First-principles data

| compound | system | method | remark | result |
|---|---|---|---|---|
| Ru(0001) at a terrace loading of 1.0 F/nm² | etch step *Ru + *F → RuF(g) (the Ru is an adatom, and takes F from the terrace), surface area of 1.01 nm² per cell | r2SCAN+rVV10 | not checked against measurements | E_rxn to the adsorbed product state 0.12 eV |
| dissociation of adsorbed CH3CH2CH2CH2 into adsorbed CH3CH2CHCH2 and H on Rh(211) | - | RPBE//rev-vdW-DF2 | not checked against measurements | reaction energy with each species adsorbed separately -0.34 eV |